Computed values

Formula	Case	Theory	Remark	Activation enthalpy at 298 K (from separated reactants, singlet path) [kJ/mol]
the gas-phase reaction Hf(CH3O)3Cp + SiH(NH2)3 → HfH(CH3O)2Cp + Si(NH2)3(OCH3)	second reactant: a molecular model of a hydride on nitride; surface modeled: silicon nitride	PBE0-D3(BJ)//ωB97X-D3(BJ)	not checked against measurements; the saddle lies below the separated products; another of the model's groups binds in the highest saddle, which may lie too low	-7.1